palladium in place of an nickel atom in amorphous Ni50Ta50, mean over sites
functional: PBEsol on r2SCAN geometries
remark: the same calculation in r2SCAN missed its lab check; a learned potential made the glass; only 2 sites gave a value; sites were chosen for an easy hop of the host's atom
Q − Q_self for the vacancy hop, with Ni as the self-diffusing atom (barrier difference less binding): -0.16 eV